DFT results

Task: estimate the r2SCAN+rVV10 result for a t-Hf0.5Zr0.5O2 (101) slab in vacuum (P42/nmc, 6 cation layers) (indexed on a 3.6 × 3.6 × 5.2 Å cell, Hf and Zr in alternate planes, bare, doped with 1 N for O and 1 F for O per 45 Å² cell, dopants in the middle layers) (remark: not checked against measurements; the doped film is only metastable).
Answer: shortest distance from N to F 4.31 Å and mean change in the bond vectors far from the dopants 0.07 Å